We ran rev-vdW-DF2 on Co(tmeda)Cl adsorbed on Co/Si-terminated CoSi(100) (tmeda: tetramethylethylenediamine) and found that its Co–N bond length in the adsorbate is 2.13 Å and its Co–Cl bond length in the adsorbate is 2.24 Å.